Computed values

crystal & theory & remark & result \\
\hline
rhombohedral Ga3PO7(11-20) on top of orthorhombic AgCu2PS4(010) & r2SCAN+rVV10 & - & work of separation 0.59 J/m²; shortest distance across 1.99 Å; interface dipole 0.04 eV \\
Ir(111) coating on B-terminated ZrB2(0001) (aluminium diboride structure) & r2SCAN+rVV10 & this method failed its lab check & work of separation 5.27 J/m²; work of adhesion (at most twice the metal's surface energy) 5.27 J/m² \\
tetragonal Ni2B(110) on top of orthorhombic Cr3C2(001) & r2SCAN+rVV10 & - & work of separation 4.44 J/m²; shortest distance across 1.61 Å; contact potential 0.27 eV \\
P4mm PbTiO3(100) on Fm-3m Xe(111) & r2SCAN+rVV10 & - & work of separation 0.23 J/m²; shortest distance across 3.44 Å; interface dipole 0.48 eV \\